Calculated properties

rhombohedral CsSrI$_3$ in R$\bar{3}$, #148 by r²SCAN+rVV10 => bulk modulus 8 GPa
NaLiZnBr4 in I-4 by r²SCAN+rVV10 => bulk modulus 15 GPa